{"compound": "PbₓCd₁₋ₓTe (x = 0.629)", "space_group": "Fm3̄m", "system": "random alloy", "method": "r2SCAN+rVV10", "remark": "The semilocal gap was 0.11 eV narrower at other k-points than at the end members' valleys, so the gap is too wide by about that", "mean nearest-neighbour Pb–Te distance [angstrom]": 3.22, "mean nearest-neighbour Cd–Te distance [angstrom]": 3.08}
{"compound": "ZrSnS3", "space_group": "Pnma", "system": "S on Sn's site, in the growth that favours it most", "method": "r2SCAN+rVV10 with HSE06 band edges", "remark": "further charges may be stable", "formation energy at the VBM for charge state +2 [eV]": 1.42, "formation energy at the VBM for charge state +1 [eV]": 1.83, "formation energy at the VBM for charge state 0 [eV]": 2.11}
{"compound": "CdZnGe₂As₄ (110) surface", "space_group": "I4̄", "system": "top layer CdGeAs₂, then As, from the bulk band edges", "method": "r2SCAN", "CBM depth below vacuum [eV]": 4.68}
{"compound": "BaCoOS (100) surface", "space_group": "Cmcm", "system": "top layer BaCoOS, then BaCoOS, from the bulk band edges", "method": "HSE06", "IP [eV]": 4.90}
{"compound": "Ge₁.₈₈₉Si₁.₁₁₁N₄", "space_group": "P6₃/m", "system": "random alloy", "method": "r2SCAN", "mean nearest-neighbour Ge–N distance [angstrom]": 1.83, "mean nearest-neighbour Si–N distance [angstrom]": 1.74}
{"compound": "Cd₂ZnTe₂Se", "space_group": "Cmc2₁", "system": "Al-for-Zn substitution", "method": "HSE06", "(1+/0) CTL above the VBM [eV]": 1.73, "(1+/0) CTL below the CBM [eV]": 0.01}
{"compound": "laurionite (lead hydroxide chloride)", "system": "(100)-oriented surface, top layer PbH, then O", "method": "r2SCAN", "directionally averaged tensile surface stress [N/m]": 0.0}
{"compound": "wurtzite-stannite CZGS", "space_group": "Pmn2₁", "system": "vacant Ge site", "method": "r2SCAN with HSE06 band edges", "(2+/1+) CTL above the VBM [eV]": 0.17, "(2+/1+) CTL below the CBM [eV]": 1.60, "(2−/3−) CTL above the VBM [eV]": 1.72, "(2−/3−) CTL below the CBM [eV]": 0.05}
{"compound": "zincite (zinc(II) oxide)", "system": "(213̄0)-oriented surface, top layer ZnO, then ZnO, from the bulk band edges", "method": "HSE06", "CBM depth below vacuum [eV]": 4.51, "observed": "ZnO (P63mc): electron affinity = 4.2 eV (approximate value)"}
{"compound": "Mg2VO3", "space_group": "P-3m1", "system": "(10-12) surface, ending in Mg2VO3 over Mg2VO3, from the bulk band edges", "method": "r2SCAN+U", "CBM depth below vacuum [eV]": -0.25}
{"compound": "Ba₃As₁₄", "space_group": "P2₁/c", "system": "O-for-As substitution, at (0.39, 0.56, 0.82) on a 4e lattice site", "method": "r2SCAN+rVV10 with HSE06 band edges", "(1+/0) CTL above the VBM [eV]": 0.73, "(1+/0) CTL below the CBM [eV]": 1.02, "(0/1−) CTL above the VBM [eV]": 0.85, "(0/1−) CTL below the CBM [eV]": 0.91}
{"compound": "yttrium pyrosilicate", "space_group": "P2₁/m", "system": "Zr-for-Y substitution, in the growth limit that most favours this defect", "method": "r2SCAN with HSE06 band edges", "remark": "further charges may be stable", "formation energy at the VBM for charge state +1 [eV]": -3.48, "formation energy at the VBM for charge state 0 [eV]": 1.83, "formation energy at the VBM for charge state -1 [eV]": 8.00, "formation energy at the VBM for charge state -2 [eV]": 13.99, "formation energy at the VBM for charge state -3 [eV]": 20.54}
{"compound": "Ca5AgO6", "space_group": "C2/m", "system": "(131) surface, ending in Ca5AgO6 over Ca5AgO6", "method": "r2SCAN", "unoccupied surface-state position below the conduction band edge [eV]": 0.21, "directionally averaged tensile surface stress [N/m]": 3.0}
{"compound": "PrMoO₄Br (001) surface", "space_group": "P1̄", "system": "top layer O, then Br and Mo", "method": "r2SCAN", "remark": "4f levels left out", "directionally averaged tensile surface stress [N/m]": 1.0}
{"compound": "aluminium tantalate", "space_group": "I4₁md", "system": "Cl-for-O substitution, Wyckoff site 8b, x = 0, y = 0.2, z = 0.25, growth conditions minimizing the defect formation energy", "method": "r2SCAN with HSE06 band edges", "remark": "further charges may be stable", "defect formation energy with EF halfway between the VBM and CBM [eV]": 1.04}
{"compound": "bixbyite yttria", "system": "As-for-O substitution", "method": "r2SCAN with HSE06 band edges", "remark": "further charges may be stable", "ZPL (h⁺ capture at q = -1) [eV]": 3.39, "lattice reorganization energy λ (h⁺ capture, initial q = -1) [eV]": 0.98, "average phonon energy ⟨ħω⟩ for hole trapping at a defect of charge -1 [meV]": 51, "lower bound on the Huang–Rhys factor S for hole capture in charge state -1": 19.2, "classical hole capture barrier (q = -1) [eV]": 1.48, "luminescence band maximum for radiative capture of a hole by the defect with charge -1 [eV]": 2.41}